Within ωB97X-D3(BJ), gaseous GeBr3I⁺ (doublet, cation of: tribromoiodogermane) is found to have a shortest center-to-ligand Ge-Br distance of 2.215 Å, a longest Ge–Br distance from the central atom to a ligand of 2.302 Å, a distance between Ge and I of 2.540 Å, a smallest Br–Ge–Br valence angle of 114 deg, a largest Br–Ge–Br bond angle of 118 deg and a smallest Br–Ge–I bond angle of 79 deg.

Within r2SCAN+rVV10, a freestanding (001)-oriented HfO2 thin film 3 cation layers thick, cut from the ferroelectric orthorhombic Pca2_1 phase (P ∥ c, F⁻(ads) on the P+ face and substitutional F_O on the P− face, 1 of each per 26 Å² cell) (remark: not checked against measurements) is found to have a surface energy γ (mean of both faces, relative to the crystal and free HF and H2O at 0 K) of 1.35 J/m^2, an E_form referenced to monoclinic P21/c bulk and free molecular HF and H2O at 0 K of 783.1 meV per cation, an E_rel of the parent crystal (reference: bulk monoclinic P21/c) of 44.8 meV per cation, a surface charge-pair formation energy E_f with respect to the clean film (per pair, HF in, H2O out, favorable if negative) of -4.381 eV, an E_vac(P+ face) − E_vac(P− face) of -1.37 eV and an ionization energy shift with respect to the bare film (referenced to the bulk band edge, average of both faces) of -0.08 eV.

The reaction Hf* + 4 F* + 3 CH4(g) → Hf vacancy + HfF(CH3)3(g) + 3 HF(g) at a top Hf atom (originally bonded to 6 F) on (100)-oriented HfF4 surface (periodic surface cell, 1.52 nm² in area) was studied in HSE06-D3(BJ)//r2SCAN+rVV10 (remark: r2SCAN+rVV10 missed its lab check on which materials etch), where its overall reaction energy, normalised to the number of atoms removed equals 10.08 eV.

Within RPBE, AlN (P63mc) (wurtzite structure, under a constant hydrostatic pressure of 4 GPa, in shear on (0001) along [1-100], other stresses relaxed, stress and strain counted from the hydrostatic state) is found to have a shear stress (true) at 21% applied shear strain of 17.5 GPa, a shear stress (true) at 24.5% applied shear strain of 18.7 GPa, a shear stress (true) at 28% applied shear strain of 19.1 GPa, a shear stress (true) at 31.5% applied shear strain of 18.8 GPa and a shear stress (true) at 35% applied shear strain of 16.6 GPa.

the reaction AlH(CH3)2* + RuCl4* → AlH(CH3)2Cl* + RuCl3* on Al-terminated RuAl(100) was studied in optB88-vdW//rev-vdW-DF2 (remark: the same calculation in rev-vdW-DF2 missed its lab check), where its activation energy Ea (reference: reactants adsorbed separately) equals 0.46 eV.

An O atom (bonded to 3 In and 1 Ga; 2.97 Å from the defect) at interstitial H (charge -1; as a hydroxyl; nearest metals In at 2.6 Å, In at 2.7 Å, In at 2.7 Å, In at 2.8 Å and In at 2.9 Å) in amorphous phase of In-Ga-Zn-O with 10:1:1 cation stoichiometry was studied in HSE06 on r2SCAN geometries (remark: such values missed their lab check; a learned potential made the glass; it may ionize in a larger cell; metals trap two of the electrons, and in HSE06 such forms are almost never as stable as charge +1), where its ¹⁷O QCC (C_Q) equals -2.49 MHz.

MoCl5 adsorbed on a full inhibitor layer of diethyl sulfide (bound by Et2S → C2H5S* + C2H5*; 2.6 per nm²) on clean (110) surface of molybdenum (1.54 nm² of surface per supercell) was studied in transition-state theory on r2SCAN+rVV10 (remark: not checked against measurements; the inhibitors move aside, over an unknown barrier; with estimated vibrations), where its Arrhenius E_des for intact molecular desorption at 400 °C equals 4.74 eV, its log10(A_des / s⁻¹) for molecular desorption at 400 °C equals 18.1, its decadic logarithm of the molecular desorption rate constant in s⁻¹ at 250 °C equals -27.7, its decadic logarithm of the molecular desorption rate constant in s⁻¹ at 400 °C equals -17.4 and its decadic logarithm of the molecular desorption rate constant in s⁻¹ at 550 °C equals -11.0.

An O atom (bonded to 2 In and 1 Ga; 3.11 Å from the defect) at an O vacancy holding one H (charge -1; as H on metal; the missing O was bonded to 2 In and 1 Ga; nearest metals Ga at 1.7 Å, In at 2.3 Å, In at 2.4 Å, Ga at 3.1 Å and In at 3.2 Å) in amorphous indium-gallium oxide (1:1 In:Ga) was studied in HSE06 on r2SCAN geometries (remark: such values missed their lab check; a learned potential made the glass; metals trap two of the electrons, and in HSE06 such forms are almost never as stable as charge +1), where its ¹⁷O QCC (C_Q) equals 5.33 MHz.

Within ωB97M-V/SMD//B3LYP-D4, the intermediate in the aqueous cleavage of the Si-O bond of Si(CH3)2(CH2OC(O)(C(CH3)(=CH2)))-OCH2CH3 by acid hydrolysis with H3O⁺ (3 further explicit waters, etchant at 1 mol/L, associative path; at this point: adduct) is found to have a Wiberg bond order (WBO) of the silicon–oxygen bond to the leaving group of 0.42, an intrinsic atomic orbital (IAO) charge on the Si center of 1.48 e and an IAO charge on the leaving O of -0.56 e.

The reaction Hf(OtBu)4 → Hf(OtBu)3* + OtBu* (Hf(OtBu)4 = tetrakis(tert-butoxo)hafnium) at a full inhibitor layer of acetylacetone (enol) (bound by Hacac → C5H7O2* + ½ H2; 2.7 per nm²) on clean (111) surface of copper (10 Pa gas pressure, 1.48 nm² cell) was studied in transition-state theory on r2SCAN+rVV10 (remark: not checked against measurements; an unconfirmed saddle; the inhibitors move aside, over an unknown barrier; the product can fall back, so it assumes a further step that takes 1 s; with estimated vibrations), where its common logarithm of the net per-site reaction rate in s⁻¹ at 150 °C, competition from other reactions ignored equals -17.5, its common logarithm of the net per-site reaction rate in s⁻¹ at 250 °C, competition from other reactions ignored equals -15.1 and its common logarithm of the net per-site reaction rate in s⁻¹ at 350 °C, competition from other reactions ignored equals -14.5.

The reaction O-H* + Mo(cht)(CO)3 → O-Mo(CO)3(cht·H)* (Mo(cht)(CO)3 = tricarbonyl(cycloheptatriene)molybdenum) on OH-terminated amorphous SiO2 (4.1 OH nm⁻²) (1.45 nm² of surface per supercell) was studied in HSE06-D3(BJ)//r2SCAN+rVV10 (remark: r2SCAN+rVV10 missed its lab check on barriers; a lower path may exist; one patch of a glass that a learned potential made; the slab has a lower form), where its ΔE‡ (from the adsorbed state) equals 1.25 eV and its transition-state energy relative to the separated reactants equals -0.03 eV.

Within r²SCAN, an O vacancy with added S near the interface of amorphous SiO2 on amorphous InGaZnO4 (model 2) (1.3 Å into the amorphous InGaZnO4 from interface 2) (remark: one site in one model; not checked against measurements) is found to have a dissociation energy for release of a free S atom, defect charge q = 0 in both initial and final states of 4.26 eV.

Within PBEsol, anatase TiO2 with 2 Nd for Ti and 1 O vacancy in 8 formula units (lowest arrangement found, stress-free, space group P1, the ideal anatase cell's axes a ≤ b) (remark: the same calculation in PBEsol on the r2SCAN+rVV10 structure missed its lab check; the anatase cell is probably only metastable; the anatase cell is partly reconstructed) is found to have an optical dielectric constant along the a axis of 5.18, an ε^∞_bb of 4.78 and an optical dielectric constant along the c axis of 4.92.

F on O's site in amorphous InGaZnO4 of low density (5.53 g/cm³) (at an O site originally bonded to Ga at 1.90 Å, Zn at 2.02 Å, In at 2.11 Å, Zn at 2.12 Å) was studied in DD-PBE0 (remark: a learned potential made the glass; not checked against measurements; one site in one model; the ion has left its site, so it's more like an interstitial near a neutral vacancy; includes a lasting rearrangement of the glass), where its (+/-) defect level below the bottom of the conduction band equals 0.06 eV.

the conversion of adsorbed TiBr4 and adsorbed AlH3 into adsorbed AlH3Br and adsorbed TiBr3 on Al-terminated Al3Ti(110) was studied in optB88-vdW//rev-vdW-DF2 (remark: the same calculation in rev-vdW-DF2 missed its lab check; the program warned about an electronic state), where its activation energy Ea (reference: reactants adsorbed separately) equals 0.53 eV.

Within r²SCAN, an added K atom in a-Si3N4 (q = +1, average of the lowest-energy sites of the cells) (remark: this method missed its lab check; a learned potential made the glass; the guest binds to a flaw of the glass in some cells) is found to have a first-neighbour distance of the K atom of 2.56 Å.